Crystal & Symmetry & System & Functional & Change in total cell magnetization due to one vacancy [μB] \\
\hline
tetragonal Ag2GeMgTe4 & I-42m & neutral missing silver atom & r2SCAN+rVV10 & 0.00 \\
triclinic Cu3Nb2O8 & P-1 & neutral missing oxygen atom & r²SCAN & 0.00 \\
rhombohedral As2GeSe4 & R-3m & neutral missing arsenic atom & r2SCAN+rVV10 & 0.00 \\
tetragonal NiO6TeTi & P4_2nm & neutral missing oxygen atom & r2SCAN+U & 0.00 \\
cubic AlCsO2 & Fd-3m & neutral missing oxygen atom & HSE06 & 0.00 \\
rock-salt YN & Fm-3m & neutral N vacancy & r2SCAN+rVV10 & 0.00 \\
monoclinic Gd2N3Zr2 & C2/m & neutral missing nitrogen atom & r²SCAN & 0.00 \\
Y7Pt3 & P63mc & neutral Pt vacancy & r²SCAN & -0.84 \\
Heusler Au2InLu & - & neutral missing gold atom & r²SCAN & 0.00 \\
monoclinic C3Hf2Ta & C2/m & neutral missing carbon atom & r²SCAN & 0.00 \\
monoclinic Ca2IrSn2 & C2/m & neutral missing calcium atom & r²SCAN & 0.00 \\
tetragonal NbO6RuSr2 & I4/m & neutral missing oxygen atom & r²SCAN & 0.00 \\
orthorhombic Al2GeN4Zn & Pmn2_1 & neutral missing nitrogen atom & r²SCAN & 1 \\
orthorhombic Na2PdS2 & Cmc2_1 & neutral missing sulfur atom & r²SCAN & 0.00 \\
monoclinic BiCsMgSe3 & P2_1/m & neutral missing selenium atom & r2SCAN+rVV10 & 0.00 \\
orthorhombic As2CaRh & Cmcm & neutral missing calcium atom & r²SCAN & 0.00 \\
tetragonal Ag2CuSbSe4 & I-42m & neutral missing silver atom & r2SCAN+rVV10 & 0.00 \\
monoclinic MgTe3Zn2 & Cc & neutral missing magnesium atom & r²SCAN & 1.05 \\
Cu2MgSnS4 & I-42m & neutral Mg vacancy & r²SCAN & 0.00 \\
tetragonal Ga2NTi6 & P4/mmm & neutral missing nitrogen atom & r²SCAN & 1.79 \\
monoclinic Pd2Si4Th3 & C2/m & neutral missing thorium atom & r²SCAN & 0.00 \\
tetragonal La2Rh4Sb3Sn & P4mm & neutral missing antimony atom & r²SCAN & -0.20 \\
rhombohedral BaHgO2 & R-3m & neutral missing oxygen atom & r²SCAN & 0.00 \\
orthorhombic AgTeTl & Pnma & neutral missing thallium atom & r2SCAN+rVV10 & 0.00 \\